formula & system & method & remark & result \\
\hline
hydroxylated monoclinic HfO2(-111), with 2.3 terminal OH and 2.3 bridging OH per nm² & MoO2Cl2 adsorbed on a full inhibitor layer of (dimethylamino)trimethylsilane (bound by SiMe3(NMe2) + H* → SiC3H9* + C2H7N; 3.1 per nm²), less one molecule per cell,, 1.31 nm² cell, gas at 10 Pa & transition-state theory on HSE06-D3(BJ)//r2SCAN+rVV10 & not checked against measurements; the reference layer relaxed to a lower form; with estimated vibrations & log10 of the equilibrium fractional coverage by the intact molecule at 400 °C, ignoring reactions 0.0 \\
bare (10-10) face of ruthenium & HfCl4 adsorbed on a full inhibitor layer of (dimethylamino)trimethylsilane (bound by SiMe3(NMe2) → SiC5H14N* + ½ H2; 2.2 per nm²), A = 0.92 nm² per cell & rev-vdW-DF2//r2SCAN+rVV10 & not checked against measurements; it binds more strongly between the inhibitors; its electronic state is in doubt; r2SCAN+rVV10's magnetism here may be an artefact & molecular ΔE_ads (negative for binding) -0.71 eV \\